{"compound": "a 3-atom Ir cluster on Si(100)-(2×1), with one Cl on each dimer atom", "system": "lowest form found, including any reaction with the surface", "method": "rev-vdW-DF2", "remark": "the same calculation in r2SCAN+rVV10 missed its lab check; may include a change of the surface itself; an atom lies within the surface; it reacts with the surface, and a lower structure may well be missing", "E_form per atom (vs. bulk metal) [eV]": 1.16, "binding energy per atom relative to free atoms (positive = bound) [eV]": 6.55}